FeGe<sub>2</sub>Ti<sub>2</sub> [#12]; r2SCAN meta-GGA; Ti 3d contribution to N(E<sub>F</sub>) in states per eV per Ti atom: 0.75; Fe 3d contribution to N(E<sub>F</sub>) in states per eV per Fe atom: 0.65; Ge 4s contribution to N(E<sub>F</sub>) in states per eV per Ge atom: 0.006; Ge 4p contribution to N(E<sub>F</sub>) in states per eV per Ge atom: 0.086
Zr2AsSe2 [R-3m]; r2SCAN+rVV10; Zr 4d contribution to N(E<sub>F</sub>) in states per eV per Zr atom: 0.62; As 4s contribution to N(E<sub>F</sub>) in states per eV per As atom: 0.010; As 4p contribution to N(E<sub>F</sub>) in states per eV per As atom: 0.079; Se 4p contribution to N(E<sub>F</sub>) in states per eV per Se atom: 0.16
Y4S3 [C2/m]; r2SCAN meta-GGA; Y 4d contribution to N(E<sub>F</sub>) in states per eV per Y atom: 0.68; S 3p contribution to N(E<sub>F</sub>) in states per eV per S atom: 0.049
AsBa<sub>5</sub>Sn<sub>2</sub> [#140]; r2SCAN meta-GGA; Ba 5d contribution to N(E<sub>F</sub>) in states per eV per Ba atom: 0.047; Sn 5s contribution to N(E<sub>F</sub>) in states per eV per Sn atom: 0.002; Sn 5p contribution to N(E<sub>F</sub>) in states per eV per Sn atom: 0.017; As 4s contribution to N(E<sub>F</sub>) in states per eV per As atom: 0.001; As 4p contribution to N(E<sub>F</sub>) in states per eV per As atom: 0.004
GaIrMgRh [#216]; r2SCAN meta-GGA; Rh 4d contribution to N(E<sub>F</sub>) in states per eV per Rh atom: 0.32; Ir 5d contribution to N(E<sub>F</sub>) in states per eV per Ir atom: 0.34; Ga 4s contribution to N(E<sub>F</sub>) in states per eV per Ga atom: 0.035; Ga 4p contribution to N(E<sub>F</sub>) in states per eV per Ga atom: 0.17
As<sub>2</sub>La<sub>6</sub>S<sub>3</sub>Te [#12]; r2SCAN+rVV10; S 3p contribution to N(E<sub>F</sub>) in states per eV per S atom: 0.045
BaIr<sub>3</sub>Si<sub>2</sub> [#191]; r2SCAN meta-GGA; Ba 5d contribution to N(E<sub>F</sub>) in states per eV per Ba atom: 0.18; Ir 5d contribution to N(E<sub>F</sub>) in states per eV per Ir atom: 0.27; Si 3p contribution to N(E<sub>F</sub>) in states per eV per Si atom: 0.20
Al<sub>5</sub>Si<sub>2</sub>Y<sub>4</sub> [#10]; r2SCAN meta-GGA; Y 4d contribution to N(E<sub>F</sub>) in states per eV per Y atom: 0.68; Al 3p contribution to N(E<sub>F</sub>) in states per eV per Al atom: 0.30; Si 3p contribution to N(E<sub>F</sub>) in states per eV per Si atom: 0.17